Th3Sb4 in I-43d
functional: r2SCAN+rVV10
net moment: 0.00 μB/atom

TiTaO3 in P1
functional: r2SCAN+U
net moment: 0.00 μB/atom